Calculated properties

With PBE+D3(BJ), we obtain for BiSbSeTe<sub>2</sub> (C2/m, #12) a volume of 31 Å³/atom.